{"compound": "AlMe3 adsorbed on α-cristobalite SiO2(101) with 4.9 single silanols per nm²", "system": "coverage 0.61 per nm², intact", "method": "r²SCAN+rVV10", "minimum Al-O distance between adsorbate Al and surface O [Å]": 2.01, "largest change in d(Al–C) from the free to the adsorbed molecule [Å]": 0.039}
{"compound": "AlMe3 adsorbed on Si(100)-(2×1), with one OH and one H on each dimer, and every OH on the same side of the row", "system": "coverage 0.85 per nm², intact", "method": "r²SCAN+rVV10", "remark": "at best metastable, as a reacted form is lower in r2SCAN+rVV10", "minimum Al-O distance between adsorbate Al and surface O [Å]": 1.95, "largest change in d(Al–C) from the free to the adsorbed molecule [Å]": 0.035}
{"compound": "AlCl₃ on Ru(0001) bearing a (2×2) quarter layer of O at hcp sites", "system": "coverage 0.99 per nm², intact", "method": "vdW-DF2", "minimum Al-O distance between adsorbate Al and surface O [Å]": 1.82}
{"compound": "AlMe3 adsorbed on β-Si3N4(0001) with 6.0 OH and 6.0 NH per nm²", "system": "coverage 0.67 per nm², intact", "method": "r²SCAN+rVV10", "remark": "the surface is metastable, as it has a lower form", "minimum Al-O distance between adsorbate Al and surface O [Å]": 1.97, "largest change in d(Al–C) from the free to the adsorbed molecule [Å]": 0.031}
{"compound": "AlMe3 adsorbed on hydroxylated MgO(111), with 13.1 bridging OH per nm²", "system": "coverage 1.09 per nm², intact", "method": "r²SCAN+rVV10", "minimum Al-O distance between adsorbate Al and surface O [Å]": 1.90, "largest change in d(Al–C) from the free to the adsorbed molecule [Å]": 0.047}
{"compound": "AlMe2F adsorbed on hydroxylated α-Al2O3(0001), with 15.3 bridging OH per nm²", "system": "coverage 0.73 per nm², intact", "method": "r²SCAN+rVV10", "minimum Al-O distance between adsorbate Al and surface O [Å]": 1.89, "shortest H···F hydrogen-bond distance (surface O-H donor) [Å]": 1.75, "largest change in d(Al–F) from the free to the adsorbed molecule [Å]": 0.068, "largest change in d(Al–C) from the free to the adsorbed molecule [Å]": 0.036}
{"compound": "AlEt3 adsorbed on hydroxylated anatase TiO2(001), with 4.7 terminal OH per nm²", "system": "coverage 0.78 per nm², intact", "method": "r²SCAN+rVV10", "remark": "the real surface's reconstruction is left out", "minimum Al-O distance between adsorbate Al and surface O [Å]": 1.94, "largest change in d(Al–C) from the free to the adsorbed molecule [Å]": 0.036}
{"compound": "AlMe2Cl adsorbed on TiN(111), with a full layer of O in the places of the next N, and H on one O in three", "system": "coverage 1.08 per nm², intact", "method": "r²SCAN+rVV10", "remark": "an idealized termination", "minimum Al-O distance between adsorbate Al and surface O [Å]": 1.87, "shortest H···Cl hydrogen-bond distance (surface O-H donor) [Å]": 1.94, "largest change in d(Al–Cl) from the free to the adsorbed molecule [Å]": 0.107, "largest change in d(Al–C) from the free to the adsorbed molecule [Å]": 0.036}